Computed values

NbS2, 2D sheet, double layer, interlayer rotation 180°, S at the Nb top site by DFT (LDA) => work function 6.3 eV